Formula	Case	Functional	Remark	Result
amorphous InGaZnO4	O atom (neighbours Zn at 1.91 Å (which has 4 O), In at 2.05 Å (5 O), In at 2.07 Å (6 O), Zn at 2.44 Å (4 O); 2.58 Å from the defect) at an O vacancy holding two H (charge 0; as two H on metals; the missing O was bonded to 2 In, 1 Ga and 1 Zn; nearest metals Ga at 2.1 Å, In at 2.2 Å, Zn at 2.3 Å, In at 2.5 Å and Zn at 3.2 Å)	HSE06 on r2SCAN geometries	such values missed their lab check; a learned potential made the glass	C_Q(¹⁷O) 4.81 MHz; asymmetry parameter η of the electric field gradient tensor 0.60
amorphous SiO2 surface model (OH coverage = 4.1 nm⁻²)	band of the bend of OH bonded to Si (mixed with the Si-O stretch of OH bonded to Si; motion of the slab's own bonds; one mode per cell) at the reacting site after the step O-H* + (O)2HfCl2* → (O)3HfCl* + HCl (earlier: HfCl4 binds at O-H and loses Cl as HCl, then the grafted group loses Cl as HCl to another O-H), simulation cell of 1.5 nm²	rev-vdW-DF2	not checked against measurements; one small patch, and a learned potential made the glass; the product may have lower forms; less sure, as it couples to atoms that were held	per-cell infrared absorption intensity for light polarized normal to the surface 40 km/mol
Al_Mo defect 2.5 Å below the Mo(111) surface	-	r2SCAN+rVV10 on rescaled rev-vdW-DF2 geometries	the same calculation in rev-vdW-DF2 missed its lab check on pure metals	Al-for-Mo substitution energy vs. solid aluminum and molybdenum -0.11 eV; segregation energy relative to the equivalent site 5.2 Å below the surface (negative if this site is favored) 0.00 eV
Ru(0001) with 1 ML of H in fcc sites	C atom (in C11H24N3Zr, which has no bond to the surface; bonded to 3 H and N; C-N 1.45 Å; one of 5 alike) of reacted ZrCp(NMe2)3 (turned into C11H24N3Zr (with H from the slab, with no bond to the surface)), coverage = 0.99/nm2	r2SCAN ΔSCF on r2SCAN+rVV10 geometries	not checked against measurements; other products may be lower	initial-state part of the C 1s shift (relative to C bonded to 3 H and N in gaseous ZrCp(NMe2)3, after adding the adsorbate-free surface's work function) 2.39 eV
am-HfO2 with a surface OH concentration of 6.7 per nm²	surface O atom (bonded to H, and to C of the adsorbate; donating an H bond to O; 0.2 Å below the adsorbate-free surface's top heavy atom) beside reacted HCHO (turned into CH3O2 (with OH from the slab, on Hf)), coverage = 0.84/nm2	r2SCAN ΔSCF on r2SCAN+rVV10 geometries	its lab check passed, but had no case like this; one small patch, and a learned potential made the glass; other products may be lower	O 1s core-level binding energy (CLBE, from the surface's pre-adsorption vacuum level, aligned to one measured peak) 536.65 eV; O 1s chemical shift referenced to the substrate's own O 1s line 2.31 eV; O 1s BE shift from the substrate line (initial-state part only) 0.60 eV; relaxation contribution to the O 1s chemical shift with respect to the substrate peak 1.71 eV
Si(110):H with one Si–H bond per top-layer atom	reaction AsH3 → AsH2* + H* (opening one of the surface's Si-Si bonds), 10 Pa gas pressure, 1.25 nm² cell	transition-state theory on ωB97M-V//r2SCAN+rVV10	r2SCAN+rVV10 missed its lab check on sticking probabilities; the product can fall back, so it assumes a further step that takes 1 s; with estimated vibrations	log10 of the net rate per site in s⁻¹ at 150 °C, ignoring competing reactions -23.9; log10 of the net rate per site in s⁻¹ at 250 °C, ignoring competing reactions -19.0; log10 of the net rate per site in s⁻¹ at 350 °C, ignoring competing reactions -15.7; log10 of the net rate per site in s⁻¹ at 450 °C, ignoring competing reactions -13.4
Cl_S in free-standing monolayer 2H-MoS2 under 4% biaxial tensile strain	-	r2SCAN+rVV10	depends on the cell's size; a carrier spreads over the cell; a lower bound, as the guest's own compounds aren't counted; not checked against measurements	formation energy in charge state 0, Mo-rich conditions, with Cl in equilibrium with Cl2 gas -0.68 eV; formation energy in charge state 0, S-rich conditions, with Cl in equilibrium with Cl2 gas 0.63 eV